Within DFT-PBEsol, O interstitial at the Al3Sc(111)/wurtzite AlN(000-1) CSL interface with N-terminated AlN (1 solute per 1.16 nm², 4:13 surface unit cell match, twist angle 13.9°, AlN strain 3.2% and 3.2%) (remark: not checked against measurements; an idealized interface, with no sites tried inside the AlN) is found to have a ΔE_seg for the preferred segregation site, vs an interstitial site in bulk Al3Sc (<0 = bound) of -1.72 eV.

Interstitial aluminum in wurtzite AlN (net spin moment: 0 μB for charge +3, 1 μB for charge +2, metastable defect configuration for charge +2) was studied in DD-r2SCAN (remark: one charge is never the lowest (negative U)), where its total mass-weighted distortion ΔQ (+3/+2) equals 5.30 amu^½ Å and its maximum atomic displacement between charge states +3 and +2 equals 0.64 Å.

A Zn atom (bonded to 4 O; 3.28 Å from the defect) at an O vacancy holding one H (charge +1; as H on metal; the missing O was bonded to 1 Ga and 3 Zn; nearest metals Zn at 1.9 Å, Ga at 2.0 Å, Zn at 2.0 Å, Zn at 2.4 Å and Zn at 3.1 Å) in a-Ga-Zn-O (cation ratio Ga:Zn = 1:5) was studied in DFT (r2SCAN) (remark: not checked against measurements; a learned potential made the glass; without the cell's charged background, about 0.2 eV higher per unit of positive charge; with the core hole its sign may differ), where its ΔEB(Zn 1s, initial state) with respect to the pristine-film Zn average equals -0.35 eV and its initial-state ΔBE(Zn 1s) vs. the same atom without the defect equals 0.01 eV.

Within r2SCAN+rVV10 on r2SCAN geometries, the recoil ejection of O from the surface of rearranged form of fluorinated β-Ga2O3(010), with terminal F and bridging F (kick along the outward normal to the O atom, which has 3 O-Ga bonds to the surface and lies 1.75 Å below the highest atom, 1.37 nm² cell at 0 K) (remark: not checked against measurements) is found to have a frozen-geometry removal energy E_rem of neutral O of 8.09 eV.

Within B3LYP-D4/C-PCM, TS2 for Ge–O bond cleavage in Ge(OH)3-OGe(OH)3 (GeO2 cluster model) by aqueous HF2⁻ (1 further explicit water, etchant at 1 mol/L, associative path; at this point: H transfer) is found to have a Ge–O(leaving group) distance of 1.995 Å and an imaginary frequency (absolute value) of 99 cm⁻¹.

Within hybrid DFT (HSE06), gallium-site boron in GaAlSb2 (P-4m2) (ordered alloy, elemental reference states for all atomic chemical potentials) (remark: not checked against measurements) is found to have an E_form (EF at midgap) of 1.93 eV, a stable charge state q at midgap EF of 0.00 e and an E_f(q = 0, EF = E_VBM) of 1.93 eV.

the reaction Rh(MeCp)(chd)* → Rh(cyclo[CH2CHCHCHCHCH])(MeCp)* + H* on Rh(211) precovered with 7.9 O per nm² (1.78 nm² cell, chd: 1,3-cyclohexadiene) was studied in r2SCAN+rVV10//rev-vdW-DF2 (remark: the same calculation in rev-vdW-DF2 missed its lab check on clean surfaces' barriers; the surface itself rearranges; the layer rearranges into a higher form than its reference, and a lower one may exist; the slab's lower magnetic state isn't used), where its apparent activation energy relative to the gas-phase reactant equals -1.05 eV.

a shorted capacitor of polar (Pca21) Hf0.5Zr0.5O2 (001) between Si-ended CoSi2(001) electrodes (8 cation planes thick, ordered alloy, fluorite-type CoSi2 strained to fit the film, abrupt single-domain model, polarization counted from cubic fluorite, with 1/2 N added for each outermost cation at its top interface) was studied in LDA on r2SCAN+rVV10 geometries (remark: not checked against measurements; the electrode is strained by up to 5.1%), where its difference in average electron barrier height of the two interfaces (polarization up minus down) equals -0.15 eV and its energy asymmetry between the polar states, E(Pup) − E(P_down) equals 0.59 J m-2.

Within r2SCAN-D4//ωB97X-D3(BJ), gaseous Cr(CO)5(NCMe) (name: (acetonitrile)pentacarbonylchromium) (remark: not checked against measurements; the double hybrid and the other functionals disagree) is found to have a vertical IP of 7.58 eV and an adiabatic ionization energy of 7.43 eV.

The nitrogen–silver complex (N_O–Ag_Zn) in wurtzite ZnO (charge +1, spin 1/2, about Cs symmetry, nucleus: N with 1 O at 1.27 Å, 1 Zn at 1.99 Å and 1 Ag at 2.12 Å, part of the defect and with the most spin) was studied in hybrid DFT (HSE06) (remark: this charge is never the stable one; the ground state is unsure), where its principal component of A(¹⁴N) with the smallest absolute value equals 22.1 MHz, its nitrogen-14 hyperfine interaction tensor eigenvalue with the middle absolute value equals -31.8 MHz, its principal ¹⁴N hyperfine coupling constant of largest magnitude equals 87.4 MHz and its core spin-polarisation contribution to the ¹⁴N Fermi contact term equals -55.6 MHz.

A Ga atom (bonded to 3 C, and to O of the surface) of intact adsorbed GaMe3 on amorphous Si2N2O with 1.7 NH2, 3.4 OH and 3.4 NH per nm² (coverage 0.85 per nm²) was studied in HSE06 ΔSCF on r2SCAN+rVV10 geometries (remark: its lab check passed, but had no case like this; one small patch, and a learned potential made the glass; the surface is metastable, as it has a lower form; its calibration, in a metal, may not carry over), where its binding energy Eb of the gallium 2p3/2 level with respect to the vacuum level of the surface without adsorbates (calibrated to one measured line) equals 1121.28 eV.

Within DFT (r2SCAN), an Tl atom dissolved interstitially in amorphous Al2O3 (in charge state +1, EF = (E_VBM + E_CBM)/2, averaged over the most favourable site per cell) (remark: not checked against measurements; a learned potential made the glass; the glass settled further in some cells) is found to have an insertion energy relative to bulk Tl of 0.87 eV and a solution energy relative to a free Tl atom of -1.22 eV.